DFT results

compound & space group & method & result \\
\hline
Cu$_{3}$Fe(PO$_{4}$)$_{4}$ & Pm, no. 6 & r2SCAN+U & Fe-site V$_{zz}$ 8.57 ×10²¹ V/m²; η$_{Q}$(Fe) 0.17 \\
PbZn$_{2}$(BO$_{3}$)$_{2}$ & Pccn, no. 56 & r2SCAN & B-site V$_{zz}$ 2.68 ×10²¹ V/m²; η$_{Q}$(B) 0.10; absolute value of the nuclear quadrupole coupling constant of boron 2.63 MHz; B NQR frequency ν$_{NQR}$ (highest line) 1.32 MHz \\
Hf$_{3}$RhPd$_{2}$Al$_{3}$ intermetallic & P$\bar{6}$2m, no. 189 & r2SCAN & Pd-site V$_{zz}$ -8.43 ×10²¹ V/m²; η$_{Q}$(Pd) 0.00; absolute value of the nuclear quadrupole coupling constant of palladium 134 MHz; Pd NQR frequency ν$_{NQR}$ (highest line) 40.3 MHz; Al-site V$_{zz}$ -1.21 ×10²¹ V/m²; η$_{Q}$(Al) 0.75 \\
CaCuAsO$_{4}$ & Imma, no. 74 & r2SCAN & Ca-site V$_{zz}$ -3.50 ×10²¹ V/m²; η$_{Q}$(Ca) 0.38; absolute value of the nuclear quadrupole coupling constant of calcium 3.45 MHz; Ca NQR frequency ν$_{NQR}$ (highest line) 0.729 MHz; Cu-site V$_{zz}$ 9.17 ×10²¹ V/m²; η$_{Q}$(Cu) 0.94 \\